Cs3MoO4 (Pnma); r²SCAN+U; mean atomic volume 24.6 Å3/atom
TlCu3In6SiTe13 (R3); r²SCAN+rVV10; mean atomic volume 32.7 Å3/atom
ZnSiTeO₆ (P4₂nm, No. 102); r²SCAN; mean atomic volume 9.8 Å3/atom
Ca2Rh3Sb (R-3m); r²SCAN; mean atomic volume 19.1 Å3/atom
murdochite-type PbCu₆O₈; r²SCAN+U; mean atomic volume 13.2 Å3/atom
LiAlSi₃C₄ (Pmn2₁, No. 31); r²SCAN; mean atomic volume 10.1 Å3/atom
ScSbO₄ (P2/c, No. 13); r²SCAN; mean atomic volume 11.7 Å3/atom
Ca₃N₂ (C2/m, No. 12); r²SCAN; mean atomic volume 17.1 Å3/atom